Calculated properties

At the r2SCAN+rVV10 level, a slab model of the orthorhombic Pbcn Hf0.5Zr0.5O2 (100) surface (free-standing, 6 cation layers) (indexed with a = 4.9 Å, b = 5.7 Å, c = 5.2 Å, alternating Hf/Zr planes, -3% in-plane biaxial strain, unpassivated) (remark: not checked against measurements; it may have no barrier to the lower form; only metastable) shows an effective coordination number in cation layer 1, counted from the surface with the higher vacuum level of 4.9, an effective coordination number in cation layer 2, counted from the surface with the higher vacuum level of 6.3, an effective coordination number in cation layer 3, counted from the surface with the higher vacuum level of 5.6, an effective coordination number in cation layer 4, counted from the surface with the higher vacuum level of 5.9, an effective coordination number in cation layer 5, counted from the surface with the higher vacuum level of 6.6 and an effective coordination number in cation layer 6, counted from the surface with the higher vacuum level of 5.0.